Calculated properties

1. Nb15Si4N21 in P3m1: r2SCAN max. atomic moment 0.12 Bohr magnetons, μ0M 0.02 T, magnitude of the spin polarisation of the Fermi-level density of states 15 %